Calculated properties

Formula	Symmetry	Functional	Remark	Magnetic moment [μ_B/atom]
Hf3Cd4B4	R-3m	r2SCAN meta-GGA	-	0.0
monoclinic Ge2MoO7	Cm, #8	r2SCAN meta-GGA	-	0.0
tetragonal silver zinc aluminum telluride AgZn2AlTe4	I-42m, #121	r2SCAN meta-GGA	-	0.0
monoclinic platinum titanium sulfide PtTiS4	P2/m, #10	r²SCAN+rVV10	-	0.0
monoclinic LaBiOS2	C2/m, #12	r²SCAN+D4	-	0.0
orthorhombic chromium niobate (CrNbO4)	Pbcn, #60	r²SCANh	-	0.0
tetragonal potassium lead molybdenum oxide KPb7Mo8O32	P-4, #81	HSE06 hybrid DFT	-	0.0
orthorhombic potassium beryllium phosphide KBe4P3	Cmcm, #63	r2SCAN meta-GGA	-	0.0
SiB39P40	P-4	r²SCAN+rVV10	-	0.0
tetragonal Mg15Hf16GeN32	P-4m2, #115	r²SCANh	-	0.0
rhombohedral Hf3ZnC2Bi	R3m, #160	r2SCAN meta-GGA	-	0.0
tetragonal Fe-Rh-Al compound Fe3Rh2Al	P4/mmm, #123	r2SCAN meta-GGA	-	1.6
trigonal yttrium copper scandium telluride YCu2ScTe4	P3m1, #156	HSE06 hybrid DFT	-	0.0
trigonal Sr-Mg-Pt-Ga compound SrMg3Pt2Ga2	P3m1, #156	r2SCAN meta-GGA	-	0.0
Nb4C3Bi2	P-3m1	r2SCAN meta-GGA	-	0.0
orthorhombic silver copper tungsten telluride AgCuWTe4	I222, #23	r²SCAN+rVV10	-	0.0
triclinic Co2TiSi4O12	P-1, #2	r²SCAN+U+rVV10	the magnetic order is undecided	0.3
tetragonal Ni12Ge3Te2	I-4m2, #119	r²SCAN+rVV10	-	0.0
cubic Mn-Ta-Al compound Mn2TaAl	Fm-3m, #225	r2SCAN meta-GGA	-	1.1
orthorhombic cesium cadmium sulfide Cs2Cd3S4	C222, #21	r2SCAN meta-GGA	-	0.0
MgMn3Au2Te12	Pm	r2SCAN meta-GGA	the magnetic order is undecided	0.7
tetragonal cesium tantalum vanadium nitride Cs4Ta3VN8	P-4, #81	r2SCAN meta-GGA	-	0.0
monoclinic K3Al2SbTe3	C2, #5	HSE06+D3	-	0.0
monoclinic barium lutetium silver oxide Ba12Lu23AgO48	Pm, #6	r2SCAN meta-GGA	-	0.0